alpha-BeCl2 (Ibam) by optB88-vdW => formation energy -1.67 eV/atom [experiment: formation enthalpy -490.8 kJ/mol (orthorhombic, 298 K)]